Task: estimate the GGA-PBE result for Sr7LaAs6 in R3.
Answer: cell volume per atom 30.4 A^3/atom

Task: estimate the r²SCAN result for Ni3FeNdB in Cmmm, No. 65 (remark: 4f moments left out).
Answer: maximum local magnetic moment 2.43 μ_B, magnetization 0.00 T, magnitude of the spin polarisation P at the Fermi energy 0.0 % and lowest energy among non-FM spin configurations, referenced to FM -9 meV per magnetic atom

Q: What does r²SCAN give for Be2(SO4)F2 in C2?
A: The cell volume per atom is 10.6 A^3/atom.

Task: estimate the HSE06 result for Cs2PbMnCl6 in Fm-3m.
Answer: decrease in HSE06 E_g on switching to the FM configuration 0.55 eV and HSE06 band gap in the ferromagnetic state 3.49 eV

Task: estimate the r2SCAN+rVV10 result for Ne2MoS2 in P3m1, No. 156.
Answer: formation enthalpy -0.60 eV atom⁻¹

Q: What does GGA-PBE give for VTaCa2O6 in P21/c, No. 14?
A: The calculated energy band gap is 0.00 eV.

Task: estimate the r2SCAN+rVV10 result for IrMgSr2O6 in I4/m, No. 87.
Answer: calculated direct gap E_g^dir 0.64 eV

Q: What does r2SCAN+rVV10 give for PdMn4Te4 in I-42m, No. 121?
A: The mass per unit volume is 6.02 g cm⁻³, the formation energy with respect to competing phases is 88 meV/atom and the cohesive energy per atom is 3.60 eV atom⁻¹.

Task: estimate the r²SCAN result for LuBC in Cmcm, No. 63.
Answer: mass per unit volume 9.21 g cm⁻³, formation energy with respect to competing phases 34 meV/atom, cohesive energy per atom 6.65 eV atom⁻¹ and density of states at the Fermi level 0.17 per eV per atom

Task: estimate the r²SCAN result for PdEuAs in P63/mmc, No. 194.
Answer: shear modulus μ 34 GPa and Young's modulus of elasticity 90 GPa

Task: estimate the GGA-PBE result for YC4 in Pbam, No. 55.
Answer: cell volume per atom 10.2 A^3/atom

Task: estimate the the learned potential PET-OMATPES, at its own relaxed structure and not DFT's result for CuPtPdCo3 in C2, No. 5.
Answer: equilibrium volume predicted by a machine-learned interatomic potential 12.60 A^3/atom, MLIP formation energy (MLIP-relaxed structures) 0.008 eV atom⁻¹ and ΔE_MLIP vs. competing phases (all phases MLIP-relaxed) 143 meV/atom

Q: What does PBEsol+DMFT at 600 K give for CrCl in I-4m2, No. 119 (double counting: following, kelvin: 600)?
A: The magnetic-ion character at the poorer band edge in DMFT, set to 0 if gapless or if a wide band determines the gap is 0.0 % and the site-averaged persistent magnetic moment μ_Cr in DMFT is 4.8 μ_B.

Task: estimate the HSE06 result for AlScBa2Te5 in Cmc21, No. 36.
Answer: calculated direct gap E_g^dir 1.82 eV

Task: estimate the r2SCAN+rVV10 result for Au2Hg3S4 in I222, No. 23 (NM calculation).
Answer: formation enthalpy -0.15 eV atom⁻¹

Q: What does r²SCAN give for zinc-blende GaAs?
A: The electronic part of the relative permittivity at the r²SCAN level is 11.63.
Experiment gives GaAs (F-43m) an electronic permittivity of 10.89 (listed as refractive index squared).